First-principles data

With SevenNet-0 (machine-learned potential), we obtain for SnGe9 in R3m a K0 of 42 GPa. With DFT (PBEsol), we obtain for CoPtCu₆ in P6̄m2 a volume per atom of 11.8 Å3/atom. With DFT (PBE), we obtain for orthorhombic caustic soda (-3% uniaxial strain along [010]) an avg. transverse strain εT of 0.222 %. Calculations on EuLaAu7 in R-3m with PBE+U yield a largest local magnetic moment (spin contribution) of 6.740 μ_B. Calculations on WC-type niobium mononitride with PET-MAD-S 1.6 (machine-learned potential) yield a stiffness matrix element C44 of 197.8 GPa. With PET-MAD-S 1.6 (machine-learned potential), we obtain for YSc₂N₃ in P4/mmm (-1.5% biaxial strain in the (100) plane) a volume per atom of 12.2 Å3/atom. With MACE-MPA-0 (machine-learned potential), we obtain for BaSrHf₂O₆ in Pmm2 (remark: without LO-TO splitting) a highest-frequency Γ mode without LO–TO splitting of 770 cm-1. Calculations on Co₂Cu in I4/mcm with DFT (PBE) (remark: doubtful: it includes the strain energy of another functional's geometry) yield a ΔHf of 0.42 eV atom⁻¹.